Simulation summary

formula & system & theory & remark & energy with respect to the mean of the two adjacent charge states (positive means this state is never stable) [eV] \\
\hline
Ga-Zn-O in the amorphous phase (Ga:Zn at. ratio 5:1) & O vacancy holding one H (charge 0; as H on metal; the missing O was bonded to 3 Ga; nearest metals Ga at 1.8 Å, Ga at 1.9 Å, Ga at 2.3 Å, Ga at 2.9 Å and Ga at 3.3 Å) & HSE06 hybrid DFT & not checked against measurements; a learned potential made the glass & 1.34 \\
InGaZnO$_4$ (amorphous, low density, 5.53 g/cm³) & O vacancy (charge +1; the missing O was bonded to 1 In, 1 Ga and 2 Zn; nearest metals Ga at 1.8 Å, Zn at 2.0 Å, In at 2.3 Å, Zn at 2.6 Å and Ga at 3.5 Å) & HSE06 hybrid DFT & not checked against measurements; a learned potential made the glass & 0.52 \\
Ga-Zn-O in the amorphous phase (Ga:Zn at. ratio 1:1) & O vacancy holding one H (charge 0; as H on metal; the missing O was bonded to 2 Ga and 2 Zn; nearest metals Zn at 1.9 Å, Ga at 2.1 Å, Ga at 2.1 Å, Zn at 2.3 Å and Zn at 3.2 Å) & HSE06 hybrid DFT & not checked against measurements; a learned potential made the glass & 1.12 \\
a-In–Ga–Zn–O with cation ratio In:Ga:Zn = 2:1:1 & O vacancy (charge +1; the missing O was bonded to 3 In and 1 Ga; nearest metals In at 1.9 Å, In at 2.0 Å, Ga at 2.4 Å, In at 2.8 Å and Zn at 3.3 Å) & HSE06 hybrid DFT & not checked against measurements; a learned potential made the glass; it may ionize in a larger cell & 0.79 \\
a-In–Ga–Zn–O with cation ratio In:Ga:Zn = 1:3:2 & O vacancy (charge +1; the missing O was bonded to 2 In and 2 Zn; nearest metals In at 2.0 Å, Zn at 2.1 Å, Zn at 2.3 Å, In at 2.8 Å and Zn at 3.2 Å) & HSE06 hybrid DFT & not checked against measurements; a learned potential made the glass & 0.41 \\
Ga-Zn-O in the amorphous phase (Ga:Zn at. ratio 2:1) & O vacancy (charge +1; the missing O was bonded to 3 Ga; nearest metals Ga at 1.6 Å, Ga at 1.9 Å, Ga at 2.1 Å, Zn at 3.2 Å and Ga at 3.2 Å) & HSE06 hybrid DFT & not checked against measurements; a learned potential made the glass & 0.97 \\
a-In–Ga–Zn–O with cation ratio In:Ga:Zn = 3:1:2 & O vacancy holding one H (charge 0; as H on metal; the missing O was bonded to 2 In, 1 Ga and 1 Zn; nearest metals Zn at 1.9 Å, Ga at 2.0 Å, In at 2.1 Å, In at 2.2 Å and Ga at 3.7 Å) & HSE06 hybrid DFT & not checked against measurements; a learned potential made the glass; it may ionize in a larger cell & 0.66 \\
amorphous In-Ga-Zn oxide (In:Ga:Zn = 1:4:1) & O vacancy (charge +1; the missing O was bonded to 1 In, 1 Ga and 1 Zn; nearest metals In at 2.0 Å, Ga at 2.1 Å, Zn at 2.2 Å, Ga at 3.3 Å and Ga at 3.7 Å) & HSE06 hybrid DFT & not checked against measurements; a learned potential made the glass & 0.65 \\
amorphous In-Ga-Zn oxide (In:Ga:Zn = 1:3:6) & O vacancy (charge +1; the missing O was bonded to 1 Ga and 3 Zn; nearest metals Zn at 1.8 Å, Ga at 1.8 Å, Zn at 2.4 Å, Zn at 2.7 Å and Zn at 3.3 Å) & HSE06 hybrid DFT & not checked against measurements; a learned potential made the glass & 1.39 \\
a-In–Ga–Zn–O with cation ratio In:Ga:Zn = 4:2:3 & O vacancy (charge +1; the missing O was bonded to 1 In, 1 Ga and 2 Zn; nearest metals Ga at 1.7 Å, Zn at 2.1 Å, Zn at 2.2 Å, In at 2.4 Å and Zn at 3.5 Å) & HSE06 hybrid DFT & not checked against measurements; a learned potential made the glass & 0.77 \\
a-In–Ga–Zn–O with cation ratio In:Ga:Zn = 1:1:2 & O vacancy holding one H (charge 0; as H on metal; the missing O was bonded to 2 Ga and 1 Zn; nearest metals Ga at 1.9 Å, Zn at 2.5 Å, Ga at 2.7 Å, Zn at 3.1 Å and Zn at 3.2 Å) & HSE06 hybrid DFT & not checked against measurements; a learned potential made the glass & 1.17 \\
a-In–Ga–Zn–O with cation ratio In:Ga:Zn = 1:1:4 & O vacancy (charge +1; the missing O was bonded to 1 In, 1 Ga and 1 Zn; nearest metals Ga at 1.7 Å, In at 2.1 Å, Zn at 2.4 Å, In at 3.5 Å and In at 3.5 Å) & HSE06 hybrid DFT & not checked against measurements; a learned potential made the glass; it may ionize in a larger cell & 0.66 \\
a-In–Ga–Zn–O with cation ratio In:Ga:Zn = 3:1:1 & O vacancy (charge +1; the missing O was bonded to 4 In; nearest metals In at 2.1 Å, In at 2.2 Å, In at 2.6 Å, In at 2.6 Å and In at 3.7 Å) & HSE06 hybrid DFT & not checked against measurements; a learned potential made the glass; it may ionize in a larger cell & 0.62 \\
In-Ga-O in the amorphous phase (In:Ga at. ratio 1:2) & O vacancy (charge +1; the missing O was bonded to 1 In and 2 Ga; nearest metals In at 2.1 Å, Ga at 2.3 Å, Ga at 2.4 Å, In at 3.1 Å and Ga at 3.5 Å) & HSE06 hybrid DFT & not checked against measurements; a learned potential made the glass & 0.60 \\
amorphous In-Zn oxide (In:Zn = 1:3) & O vacancy (charge +1; the missing O was bonded to 2 In and 2 Zn; nearest metals In at 2.0 Å, Zn at 2.4 Å, In at 2.5 Å, Zn at 2.7 Å and Zn at 2.8 Å) & HSE06 hybrid DFT & not checked against measurements; a learned potential made the glass; it may ionize in a larger cell & 0.94 \\
In-Ga-O in the amorphous phase (In:Ga at. ratio 1:5) & O vacancy (charge +1; the missing O was bonded to 1 In and 2 Ga; nearest metals In at 2.0 Å, Ga at 2.0 Å, Ga at 3.1 Å, Ga at 3.1 Å and Ga at 3.5 Å) & HSE06 hybrid DFT & not checked against measurements; a learned potential made the glass & 0.67 \\
a-In–Ga–Zn–O with cation ratio In:Ga:Zn = 2:1:3 & O vacancy holding one H (charge 0; as H on metal; the missing O was bonded to 2 In and 1 Zn; nearest metals Zn at 1.8 Å, In at 2.1 Å, In at 2.3 Å, In at 3.4 Å and Zn at 3.4 Å) & HSE06 hybrid DFT & not checked against measurements; a learned potential made the glass; it may ionize in a larger cell & 1.27 \\
Ga-Zn-O in the amorphous phase (Ga:Zn at. ratio 1:2) & O vacancy (charge +1; the missing O was bonded to 2 Ga and 1 Zn; nearest metals Zn at 1.8 Å, Ga at 1.9 Å, Ga at 2.3 Å, Zn at 2.8 Å and Ga at 3.4 Å) & HSE06 hybrid DFT & not checked against measurements; a learned potential made the glass; it may ionize in a larger cell & 1.06 \\
In-Zn-O in the amorphous phase (In:Zn at. ratio 5:1) & O vacancy (charge +1; the missing O was bonded to 3 In; nearest metals In at 2.0 Å, In at 2.0 Å, In at 2.3 Å, Zn at 3.4 Å and Zn at 3.5 Å) & HSE06 hybrid DFT & not checked against measurements; a learned potential made the glass; it may ionize in a larger cell & 0.77 \\
In-Zn-O in the amorphous phase (In:Zn at. ratio 1:5) & O vacancy (charge +1; the missing O was bonded to 1 In and 4 Zn; nearest metals Zn at 2.0 Å, Zn at 2.0 Å, Zn at 2.0 Å, In at 2.5 Å and Zn at 2.7 Å) & HSE06 hybrid DFT & not checked against measurements; a learned potential made the glass; it may ionize in a larger cell & 1.40 \\
In-Ga-O in the amorphous phase (In:Ga at. ratio 1:1) & O vacancy (charge +1; the missing O was bonded to 3 In and 1 Ga; nearest metals Ga at 1.8 Å, In at 2.3 Å, In at 2.6 Å, In at 2.7 Å and Ga at 3.6 Å) & HSE06 hybrid DFT & not checked against measurements; a learned potential made the glass & 0.96 \\
a-In–Ga–Zn–O with cation ratio In:Ga:Zn = 2:1:2 & O vacancy (charge +1; the missing O was bonded to 3 In and 1 Zn; nearest metals In at 2.0 Å, Zn at 2.1 Å, In at 2.2 Å, In at 2.6 Å and Zn at 3.6 Å) & HSE06 hybrid DFT & not checked against measurements; a learned potential made the glass & 0.99 \\
a-In–Ga–Zn–O with cation ratio In:Ga:Zn = 2:3:1 & O vacancy (charge +1; the missing O was bonded to 1 In, 1 Ga and 1 Zn; nearest metals In at 1.9 Å, Zn at 2.3 Å, Ga at 2.6 Å, In at 3.0 Å and In at 3.2 Å) & HSE06 hybrid DFT & not checked against measurements; a learned potential made the glass & 0.22 \\
amorphous Ga$_2$O$_3$ (a-Ga$_2$O$_3$) & O vacancy (charge +1; the missing O was bonded to 3 Ga; nearest metals Ga at 1.7 Å, Ga at 1.9 Å, Ga at 2.0 Å, Ga at 3.1 Å and Ga at 3.4 Å) & HSE06 hybrid DFT & not checked against measurements; a learned potential made the glass & 0.67 \\
a-In–Ga–Zn–O with cation ratio In:Ga:Zn = 10:1:1 & O vacancy (charge +1; the missing O was bonded to 4 In; nearest metals In at 2.2 Å, In at 2.2 Å, In at 2.3 Å, In at 2.3 Å and In at 3.4 Å) & HSE06 hybrid DFT & not checked against measurements; a learned potential made the glass; it may ionize in a larger cell & 0.14 \\
a-In–Ga–Zn–O with cation ratio In:Ga:Zn = 4:1:1 & O vacancy holding one H (charge 0; as H on metal; the missing O was bonded to 3 In and 1 Ga; nearest metals In at 2.1 Å, In at 2.4 Å, Ga at 2.6 Å, In at 3.0 Å and In at 3.0 Å) & HSE06 hybrid DFT & not checked against measurements; a learned potential made the glass & 1.40 \\
In-Ga-O in the amorphous phase (In:Ga at. ratio 3:1) & O vacancy (charge +1; the missing O was bonded to 4 In; nearest metals In at 2.0 Å, In at 2.3 Å, In at 2.6 Å, In at 3.4 Å and In at 3.9 Å) & HSE06 hybrid DFT & not checked against measurements; a learned potential made the glass; it may ionize in a larger cell & 0.95 \\
a-In–Ga–Zn–O with cation ratio In:Ga:Zn = 1:2:1 & O vacancy (charge +1; the missing O was bonded to 1 In, 2 Ga and 1 Zn; nearest metals Ga at 1.8 Å, In at 1.9 Å, Ga at 2.5 Å, Zn at 2.6 Å and Ga at 3.8 Å) & HSE06 hybrid DFT & not checked against measurements; a learned potential made the glass & 1.02 \\
amorphous In$_2$O$_3$ (a-In$_2$O$_3$) & O vacancy (charge +1; the missing O was bonded to 4 In; nearest metals In at 2.0 Å, In at 2.2 Å, In at 2.3 Å, In at 2.7 Å and In at 3.4 Å) & HSE06 hybrid DFT & not checked against measurements; a learned potential made the glass; it may ionize in a larger cell & 0.70 \\